Calculated properties

With DD-r²SCAN, we obtain for a defect pair of substitutional Be on the Al site and substitutional Ti on the Al site in AlN (ground-state structure at each charge state q) (remark: not checked against measurements) a lowest principal value of the elastic dipole (positive if it expands the crystal) (charge +1, Fermi level at the valence band top) of -2.0 eV, a middle principal value of the elastic dipole (positive if it expands the crystal) (charge +1, Fermi level at the valence band top) of -1.7 eV and a highest principal value of the elastic dipole (positive if it expands the crystal) (charge +1, Fermi level at the valence band top) of 7.4 eV. With DFT-PBEsol, we obtain for an interstitial S atom in ZnO (in the energetically most favorable arrangement on its migration route) (remark: a rival form or path lies close; not checked against measurements) a lowest principal value of the elastic dipole (positive if it expands the crystal) (charge 0) of 14.0 eV, a middle principal value of the elastic dipole (positive if it expands the crystal) (charge 0) of 14.7 eV and a highest principal value of the elastic dipole (positive if it expands the crystal) (charge 0) of 18.1 eV. Calculations on vanadium (V, which isn't a vacancy) on Si's site next to interstitial H in 4H-SiC (P63mc) (in its lowest form at each charge) with DFT-HSE06 (remark: not checked against measurements) yield a lowest principal value of the elastic dipole (positive if it expands the crystal) (charge 0) of 6.0 eV, a middle principal value of the elastic dipole (positive if it expands the crystal) (charge 0) of 13.9 eV and a highest principal value of the elastic dipole (positive if it expands the crystal) (charge 0) of 14.4 eV. With DFT-r2SCAN, we obtain for a defect pair of substitutional Zn on the Ga site and an interstitial F atom in GaN (ground-state structure at each charge state q) (remark: not checked against measurements) a lowest principal value of the elastic dipole (positive if it expands the crystal) (charge 0) of 9.5 eV, a middle principal value of the elastic dipole (positive if it expands the crystal) (charge 0) of 11.9 eV and a highest principal value of the elastic dipole (positive if it expands the crystal) (charge 0) of 21.0 eV.